[PBEsol-1/2 on S 3p and Se 4p] Zn4SeS3 (space group I-42m, no. 121), shells: S 3p Se 4p: offset of the lowest direct bandgap above the fundamental bandgap in PBEsol-1/2 with the self-energy correction on sulfur 3p and selenium 4p = 0.00 eV